Crystal; Symmetry; Functional; Hole effective mass m_h* harmonically averaged over directions [m₀]
AlGaMgO4; R3m, No. 160; DFT (LDA); 1.055